BaCdO$_{2}$ [P3$_{1}$21] / MACE-MPA-0 (machine-learned potential) (remark: without LO-TO splitting) / ω$_{max}$(Γ): 497 cm-1
AuAlS$_{2}$ [C2/c] / PBEsol / shear sound speed (polycrystalline): 2.420 km s⁻¹ / elastic Debye temperature θ$_{D}$: 304.0 K